Simulation summary

## TaN (tantalum nitride) (space group No. 194)
PBEsol results
formation enthalpy: -1.25 eV atom⁻¹
expt.: TaN (phase not stated): formation enthalpy -58.2 kcal/mol, or -1.26 eV/atom (298 K)

## MgSc2SiO6 (space group No. 187)
vdW-DF-C09 results
formation enthalpy: -3.22 eV atom⁻¹

## ScInAl2As4 (space group I4/mmm)
PBEsol results
formation enthalpy: -0.36 eV atom⁻¹

## Ni2Ge (dinickel germanide) (space group No. 194)
TPSS results
remark: doubtful: it includes the strain energy of another functional's geometry
formation enthalpy: -0.33 eV atom⁻¹
expt.: Ni2Ge (Pnma): formation enthalpy -111 kJ/mol

## In3P2As (space group C222)
LDA results
remark: doubtful: it includes the strain energy of another functional's geometry
formation enthalpy: -0.18 eV atom⁻¹

## Ca2ZrSnO6 (space group No. 38)
LAK results
remark: doubtful: it includes the strain energy of another functional's geometry
formation enthalpy: -2.99 eV atom⁻¹

## Cd3F2Br4 (space group No. 139)
rev-vdW-DF2 results
remark: doubtful: it includes the strain energy of another functional's geometry
formation enthalpy: -1.29 eV atom⁻¹

## LuTaO4 (lutetium tantalate) (space group No. 30)
PBEsol results
remark: doubtful
formation enthalpy: -3.25 eV atom⁻¹

## TmCoSi (space group Pnma)
PBE results
formation enthalpy: -0.76 eV atom⁻¹

## Ga2Al3Sb4As (space group R3m)
MACE-MPA-0 (machine-learned potential) results
formation enthalpy: -0.19 eV atom⁻¹

## LuScAl2O6 (space group No. 121)
PBE results
remark: doubtful: it includes the strain energy of another functional's geometry
formation enthalpy: -3.12 eV atom⁻¹

## rock-salt zinc telluride (space group No. 225)
SevenNet-l3i5 (machine-learned potential) results
formation enthalpy: -0.18 eV atom⁻¹
expt.: ZnTe (zincblende, F-43m): formation enthalpy -119.2 kJ/mol (298 K)